DFT results

| formula | symmetry | functional | result |
|---|---|---|---|
| Be2HgSe3 | Cc | HSE06 | calculated band gap 2.59 eV |
| Co8Ge | I4/mmm | PET-OMat-S (machine-learned potential) | polycrystalline shear modulus in the Voigt-Reuss-Hill approximation 83.86 GPa; E_VRH 215.1 GPa; c11 289.2 GPa; c12 84.53 GPa; c13 123.7 GPa; c33 241.8 GPa |